{"formula": "YB6", "sg": "Pm-3m, cubic", "case": "Sc_Y, 1 out of 4", "xc": "HSE06", "remark": "doubtful: it includes the strain energy of another functional's geometry", "ΔE_sub [eV]": 1.24}
{"formula": "ordered InTe0.375Se0.5S0.125", "sg": "P3m1, trigonal", "case": "P_Se (site 3 of 4), 1 out of 12", "xc": "LDA", "remark": "doubtful: it includes the strain energy of another functional's geometry", "ΔE_sub [eV]": 1.50}
{"formula": "Al3N2As", "sg": "P6_3mc, hexagonal", "case": "Zn_Al (next to 4 N), 1 out of 24", "xc": "vdW-DF3-opt2", "remark": "doubtful: it includes the strain energy of another functional's geometry", "ΔE_sub [eV]": 0.85}
{"formula": "BaRh2GaAs", "sg": "I4mm, tetragonal", "case": "Sn_Ga, 1 out of 5", "xc": "PBEsol", "ΔE_sub [eV]": 0.39}
{"formula": "Ge2O3", "case": "Se substituting for O in a sheet, 1 in 18", "xc": "rMS-RPBEl", "remark": "doubtful: it includes the strain energy of another functional's geometry", "ΔE_sub [eV]": 3.09}
{"formula": "ZnGePAs", "sg": "I212121", "case": "Si substituting for Ge, 1 in 8", "xc": "HSE06", "remark": "doubtful: it includes the strain energy of another functional's geometry", "ΔE_sub [eV]": -0.29}
{"formula": "Ti5Se4", "sg": "I4/m", "case": "Mg substituting for Ti (12-fold site), 1 in 15", "xc": "optB88-vdW", "remark": "doubtful: it includes the strain energy of another functional's geometry", "ΔE_sub [eV]": 1.39}
{"formula": "WMoSTe3", "sg": "Cm", "case": "As substituting for Te (site 1 of 3), 1 in 12", "xc": "rVV10", "remark": "doubtful: it relaxed to a cell whose proportions differ from the given one's by over 8%", "ΔE_sub [eV]": 0.65}
{"formula": "ScZr3O", "sg": "Pm-3m, cubic", "case": "Ti_Sc, 1 out of 8", "xc": "r2SCAN+SOC", "ΔE_sub [eV]": -0.06}
{"formula": "T′-phase La2CuO4", "case": "As_O (6-fold site), 1 out of 20", "xc": "r2SCAN+D3(BJ)-ATM", "ΔE_sub [eV]": 4.91}
{"formula": "CV2", "sg": "P-3m1, trigonal", "case": "Fe_V, 1 out of 18", "xc": "MS-B86bl", "remark": "doubtful: it includes the strain energy of another functional's geometry", "ΔE_sub [eV]": 1.41}
{"formula": "AgAlTe2", "sg": "I-42d, tetragonal", "case": "Fe_Al, 1 out of 8", "xc": "WC", "remark": "doubtful: it includes the strain energy of another functional's geometry", "ΔE_sub [eV]": 2.10}
{"formula": "CsGaS3", "sg": "P21/c", "case": "Ge substituting for Ga, 1 in 8", "xc": "MACE-MPA-0 (machine-learned potential)", "ΔE_sub [eV]": 1.14}
{"formula": "MgCd2Zn3O6", "sg": "Pm, monoclinic", "case": "Hg_Cd (site 1 of 2), 1 out of 4", "xc": "LDA", "remark": "doubtful: it includes the strain energy of another functional's geometry", "ΔE_sub [eV]": 1.47}
{"formula": "tetragonal SiS2", "sg": "I-42d", "case": "Se substituting for Si, 1 in 8", "xc": "rSCAN", "remark": "doubtful: it includes the strain energy of another functional's geometry", "ΔE_sub [eV]": 4.32}
{"formula": "FeCo2Ge2", "sg": "Pmma, orthorhombic", "case": "Zn_Co (11-fold site), 1 out of 12", "xc": "PBEsol", "remark": "doubtful: it relaxed to a cell whose proportions differ from the given one's by over 8%", "ΔE_sub [eV]": 0.95}
{"formula": "HfPtSi", "sg": "Pnma, orthorhombic", "case": "Al_Pt, 1 out of 8", "xc": "HSE06", "ΔE_sub [eV]": 2.38}
{"formula": "Ba2Zn4In3Sn", "sg": "P-4m2", "case": "Au substituting for Zn (site 2 of 3), 1 in 16", "xc": "PBEsol", "ΔE_sub [eV]": -0.56}
{"formula": "Ba2Pt5Ga4", "sg": "Fmmm, orthorhombic", "case": "Si_Ga, 1 out of 12", "xc": "GAM", "remark": "doubtful: it includes the strain energy of another functional's geometry", "ΔE_sub [eV]": -0.14}
{"formula": "Fr2AsCl5", "sg": "I4mm, tetragonal", "case": "S_Cl (site 2 of 2), 1 out of 20", "xc": "r2SCAN", "ΔE_sub [eV]": 2.40}
{"formula": "In2Ga3AlSb6", "sg": "P-4m2, tetragonal", "case": "Ge_Sb (site 1 of 3), 1 out of 12", "xc": "r2SCAN+SOC", "ΔE_sub [eV]": 0.89}
{"formula": "Ba3Pt3Ga", "sg": "P-1, triclinic", "case": "Sr_Ba (next to 2 Ga and 6 Pt), 1 out of 12", "xc": "BEEF-vdW", "remark": "doubtful: it includes the strain energy of another functional's geometry", "ΔE_sub [eV]": -0.02}
{"formula": "In3Ga2AlN6", "sg": "R3, rhombohedral", "case": "Cd_Ga (site 1 of 2), 1 out of 4", "xc": "PBEsol", "ΔE_sub [eV]": 2.88}
{"formula": "Fe9PtNi2", "sg": "P4/mmm, tetragonal", "case": "Cu_Fe (next to 8 Fe), 1 out of 18", "xc": "PET-OMat-S (machine-learned potential)", "ΔE_sub [eV]": 0.31}